First-principles data

Crystal; Space group; Case; Functional; Remark; Result
reaction Mo(PhEt)2* → Mo(PhEt)* + PhEt* on Mo(321) precovered with 9.0 NH per nm²; -; 1.67 nm² cell, PhEt: ethylbenzene; rev-vdW-DF2; "the saddle has no imaginary mode on a rigid slab; the layer rearranges into a higher form than its reference, and a lower one may exist; the search may have missed a lower arrangement of the layer; getting through the layer probably has a higher barrier"; "Mo–C distance in the transition state, breaking bond 3.28 Å; q_Bader(ads) at the TS -1.64 e; zero-point vibrational energy correction to the forward reaction barrier -0.14 eV"
unsupported (011) nanosheet comprising 8 cationic layers of orthorhombic Pca21-Hf0.5Zr0.5O2; -; c-axis polarization, plane-by-plane Hf/Zr alternation, 2 extra F⁻ on the + surface and as many F in place of O on the − surface per 37 Å² cell; r²SCAN+rVV10; "not checked against measurements; it may have no barrier to the lower form; only metastable"; bulk-referenced out-of-plane strain between cation planes 7 and 8 (labeled from the face with positive bound polarization charge) -3.4 %
hydroxylated monoclinic HfO2(-111), with 2.3 terminal OH and 2.3 bridging OH per nm², after 3.1 exchanges per nm² of OH for Cl; -; one impact of a neutral 25 eV Ar atom, incident along the normal, aimed at a point 0.1 Å from the highest Hf atom, on a line that passes 1.87 Å from O at the top and 0.10 Å from Hf 1.0 Å below the top, slab at 0 K; r²SCAN molecular dynamics; "not checked against measurements; one trajectory, not a mean"; number of broken bonds remaining in the slab 0.00
amorphous indium gallium zinc oxide with an atomic ratio of In:Ga:Zn = 5:1:6; -; "O atom (bonded to 1 In, 1 Ga and 2 Zn; 2.13 Å from the defect) at an O vacancy holding two H (charge +2; as one H on metal and a hydroxyl; the missing O was bonded to 4 Zn; nearest metals Zn at 1.9 Å, Zn at 1.9 Å, Zn at 2.0 Å, Zn at 2.0 Å and Ga at 3.6 Å)"; DFT-r2SCAN; "such values missed their lab check; a learned potential made the glass"; "¹⁷O NMR quadrupolar coupling parameter C_Q -2.75 MHz; electric-field-gradient (EFG) asymmetry η 0.79"
wurtzite GaN; P63mc; Be on Ga's site next to Cd on Ga's site, in its lowest form at each charge; DFT-HSE06; "the pair may not be bound; not checked against measurements"; "thermodynamic transition level ε(-1/-2) relative to the valence band maximum at a hydrostatic volumetric strain of -1.5% 1.246 eV; thermodynamic transition level ε(-1/-2) relative to the valence band maximum at a hydrostatic volumetric strain of +1.5% 1.219 eV; ε(-1/-2) − E_VBM at -2% biaxial (001) strain 1.246 eV; ε(-1/-2) − E_VBM at +2% biaxial (001) strain 1.093 eV; Fermi level above EV at which the stable charge state changes between -1 and -2, for the lowest-energy defect orientation at -1% strain under uniaxial stress along [100] 1.205 eV; Fermi level above EV at which the stable charge state changes between -1 and -2, for the lowest-energy defect orientation at +1% strain under uniaxial stress along [100] 1.210 eV"
the product complex of the gas-phase ligand exchange BHBr2 + BH3 → BH2Br + BH2Br; -; singlet; ωB97M-V//ωB97X-D3(BJ); not checked against measurements; ΔH_298 with respect to the isolated reactants -101.2 kJ/mol
normal Si-Si bond with 2 extra H atoms near the interface of SiO2 on the (001) face of Si0.75Ge0.25 strained to Si; -; within Si0.75Ge0.25, 1.5 Å from interface no. 1; DFT-HSE06; "one site in one model; one charge is only metastable; includes a wider rearrangement of the stack; its depth differs with its charge; this method missed its lab check"; Fermi level position above the Si0.75Ge0.25 VBM where the stable charge state changes between +1 and 0 -0.29 eV
reaction IrCp(CO)2* → Ir(cyclo[CCHCHCHCH])(CO)2* + H* on Ir(100); -; -; r²SCAN+rVV10//rev-vdW-DF2; "this method puts whole depositions too far uphill; an adsorbate's ring lies on the surface, and has nearly left its metal"; reaction energy for separately adsorbed reactants and products -0.71 eV
HfC; Fm-3m; Cl trapped at a vacancy of Hf, Cl next to 5 Hf and 5 C, host C displaced off the lattice sites; PBEsol on rescaled r²SCAN geometries; "not checked against measurements; the lone vacancy reconstructs, with host C displaced off the lattice sites"; "binding energy of interstitial chlorine to the vacancy excluding ZPE (positive for attraction) 6.29 eV; energy released when the vacancy captures an interstitial Cl atom (positive if exothermic, with r²SCAN zero-point correction) 6.29 eV"
amorphous In-Ga oxide (In:Ga = 1:5); -; "O atom (of a hydroxyl; neighbours Ga at 1.92 Å (which has 5 O), In at 2.12 Å (5 O); H at 0.968 Å; 0.97 Å from the defect) at an O vacancy holding two H (charge +2; as one H on metal and a hydroxyl; the missing O was bonded to 3 Ga; nearest metals Ga at 1.9 Å, Ga at 1.9 Å, Ga at 3.1 Å, Ga at 3.8 Å and Ga at 3.9 Å)"; LAK ΔSCF on r²SCAN geometries; "a learned potential made the glass; without the cell's charged background, about 0.2 eV higher per unit of positive charge"; O 1s binding energy relative to the average for oxygen in the defect-free film 2.09 eV
amorphous indium zinc oxide with an atomic In:Zn ratio of 1:2; -; "In atom (bonded to 5 O; 3.63 Å from the defect) at an O vacancy holding one H (charge +1; as H on metal; the missing O was bonded to 2 In and 2 Zn; nearest metals Zn at 2.0 Å, In at 2.1 Å, Zn at 2.1 Å, In at 2.5 Å and Zn at 2.9 Å)"; HSE06 on r²SCAN geometries; "such values missed their lab check, which had only other elements; a learned potential made the glass"; ¹¹⁵In C_Q -227 MHz
zinc-blende GeSi; -; Ta-on-Si substitution (Ta_Si), an ordered alloy, charge 0, spin 1/2, about D2d symmetry, nucleus: Ta with 4 Ge at 2.53 Å, part of the defect and with the most spin; DD-PBE0 on HSE06 geometries; "transition-metal guests' couplings missed their lab check; much of the isotropic part may be the PAW potential's error; the PAW potential made test molecules' isotropic parts too large; the orbital term is left out, and may be large; the isotropic part lacks core polarization"; ¹⁸¹Ta isotropic hyperfine constant a -134 MHz
amorphous indium zinc oxide with an atomic In:Zn ratio of 1:3; -; "O atom (bonded to 3 In and 1 Zn; 3.70 Å from the defect) at an O vacancy (charge 0; the missing O was bonded to 2 In and 2 Zn; nearest metals In at 1.5 Å, In at 2.0 Å, Zn at 2.5 Å, Zn at 2.9 Å and Zn at 3.0 Å)"; HSE06 on r²SCAN geometries; "such values missed their lab check; a learned potential made the glass; includes a lasting rearrangement of the glass"; ¹⁷O NMR quadrupolar coupling parameter C_Q 4.34 MHz
amorphous indium zinc oxide with an atomic In:Zn ratio of 1:5; -; "Zn atom (bonded to 4 O; 3.66 Å from the defect) at interstitial H (charge -1; as H on metal; nearest metals Zn at 1.6 Å, Zn at 1.7 Å, Zn at 2.9 Å, Zn at 3.2 Å and Zn at 3.2 Å)"; DFT-r2SCAN; "such values missed their lab check; a learned potential made the glass; usually not the lowest form at this charge; includes a lasting rearrangement of the glass"; "⁶⁷Zn quadrupole coupling C_Q (eQV_zz/h) 16.5 MHz; electric-field-gradient (EFG) asymmetry η 0.58"
aqueous-phase reaction Si(CH2NH2)(OH)2-OSiH3 + F⁻ breaking the Si-O bond (cluster model of a low-k film or silane monolayer); -; with 3 extra explicit water molecules and 1 M etchant, via an associative route; ωB97M-V/SMD//B3LYP-D4; this method missed its lab check; "gas-phase electronic contribution to ΔG‡ at 25 °C -91.1 kJ/mol; continuum solvation correction ΔΔG_solv to the free-energy barrier at 25 °C 70.4 kJ/mol; ZPE contribution to ΔG‡ at 25 °C 16.4 kJ/mol; thermal enthalpy contribution to the Gibbs free energy of activation at 25 °C -6.2 kJ/mol; entropic barrier −TΔS‡ at 25 °C 68.4 kJ/mol"
amorphous indium gallium zinc oxide with an atomic ratio of In:Ga:Zn = 1:1:4; -; "In atom (bonded to 5 O; 3.89 Å from the defect) at an O vacancy holding one H (charge -1; as H on metal; the missing O was bonded to 1 Ga and 2 Zn; nearest metals Ga at 1.6 Å, Zn at 1.7 Å, Zn at 2.3 Å, Zn at 3.1 Å and Zn at 3.2 Å)"; DFT-r2SCAN; "such values missed their lab check, which had only other elements; a learned potential made the glass; metals trap two of the electrons, and in HSE06 such forms are almost never as stable as charge +1"; "¹¹⁵In C_Q 207 MHz; electric-field-gradient (EFG) asymmetry η 0.75"